Calculated properties

| Crystal | Space group | Theory | Shear modulus (VRH average) [GPa] | Polycrystalline Young's modulus (Hill) [GPa] | Voigt-Reuss-Hill Poisson ratio ν_VRH | v_L (polycrystal) [km s⁻¹] | Polycrystalline shear wave velocity [km s⁻¹] | Θ_D (elastic) [K] |
|---|---|---|---|---|---|---|---|---|
| Sc₂LuN₃ | Immm, #71 | MACE-MPA-0 (machine-learned potential) | 158.7 | 373.6 | 0.177 | 7.615 | 4.770 | 679.8 |